Calculated properties

r2SCAN on r2SCAN+rVV10 geometries predicts that a surface Ti atom (bonded to 5 N, and to Cl of the adsorbate; level with the adsorbate-free surface's top heavy atom; one of 4 alike) beside intact adsorbed SnCl4 on clean (100) surface of TiN (coverage 0.86 per nm²) has a ground-state q_Bader(Ti) of 1.88 e and a Bader charge of Ti with the core hole (hole charge included) of 1.50 e.
r2SCAN on r2SCAN+rVV10 geometries gives a Ti atom (in Br2HOTi; bonded to O and 2 Br, and to 2 O of the surface) of the adsorbed product of the step O-TiBr3* + H2O → O-TiBr2(OH)* + HBr (earlier: TiBr4 binds at O-H and loses Br as HBr) on hydroxylated anatase TiO₂(001) surface (4.7 terminal OH/nm²) (coverage 0.78 per nm²) (remark: the real surface's full reconstruction is left out; the product may have lower forms) a ground-state q_Bader(Ti) of 2.08 e, a Bader charge of Ti with the core hole (hole charge included) of 1.83 e and a screening electrons gained by the adsorbate with the core hole (Bader count, which overstates charge transfer) of 0.55.